According to RPBE//r2SCAN+rVV10, the reaction BCl3(g) → BCl2* + Cl* (dissociative adsorption; BCl2 goes to the Ge rest atom and Cl to the Ge adatom) at an adatom and the nearest rest atom (bare Ge and bare Ge) on clean Ge(111)-(2×2) adatom reconstruction (periodic surface cell, 1.66 nm²) (remark: not checked against measurements) has an adsorption energy before reaction (negative if bound) of -0.03 eV and a reaction energy (from the separated reactants to the product) of -0.17 eV.
According to rev-vdW-DF2//r2SCAN+rVV10, the reaction O-H* + ZnEt2 → O-ZnEt* + C2H6 (first ligand exchange) on α-cristobalite SiO$_{2}$ (101) bearing 2.4 Me3SiO groups/nm² and 2.4 OH/nm² (slab area 1.63 nm² per cell) (remark: not checked against measurements) has an adsorption energy before reaction (negative if bound) of -0.61 eV, a reaction energy (from the separated reactants to the separated products) of -1.27 eV, a reaction energy (from the separated reactants to the adsorbed products, before desorption) of -1.48 eV and a desorption energy of the gaseous product of 0.21 eV.